Simulation summary

Mg2IrSn2 (C2/m)
functional: r2SCAN
bandwidth of hyperbolic dispersion: 0.00 eV
avg. Im ε_inter for λ from 800 to 2500 nm: 35